First-principles data

Within Boltzmann transport with scattering in proportion to the density of states (r²SCAN's bands fitted to HSE06's, with spin-orbit coupling), Hg2SeS (I-42d) (temperature: 300, bands: hse06, doping: 20) is found to have a thermoelectric power for 10²⁰ holes/cm³ at room temperature in the DOS scattering model of -6 uV/K.